Calculated properties

Fe3Co10Pt in P3m1, biaxially strained by -1% in the (0001) plane by PBEsol → total magnetic moment per atom 1.64 μB/atom
CrFe4B2Si in I4/mcm by r2SCAN → total magnetic moment per atom 1.10 μB/atom
MnCoPd3Pt3 in Pmm2 by r2SCAN → total magnetic moment per atom 1.03 μB/atom
VSnS4, sheet by PBE → total magnetic moment per atom 0.13 μB/atom
CuCo in P-3m1 by PW91 → total magnetic moment per atom 0.00 μB/atom
V9Co2As4 in P4/mbm by PBE → total magnetic moment per atom 0.00 μB/atom
La2RuAlO6 in Fm-3m by PBEsol (remark: doubtful) → total magnetic moment per atom 0.06 μB/atom
Mg8FeCoO10 in Cm by r2SCAN → total magnetic moment per atom 0.35 μB/atom
Fe3CoPt4Ni4 in Pmm2, +2% [100] uniaxial strain by PBEsol → total magnetic moment per atom 1.26 μB/atom
Cs2FeAs2O7 in Cc by r2SCAN → total magnetic moment per atom 0.00 μB/atom
hcp Co in P63/mmc by r2SCAN → total magnetic moment per atom 1.74 μB/atom; vs measured: saturation moment per atom = 1.7 μB (0 K)
Mn2SSe in C222, +1.12% shear deformation between [001] and [100] by PBE → total magnetic moment per atom 0.00 μB/atom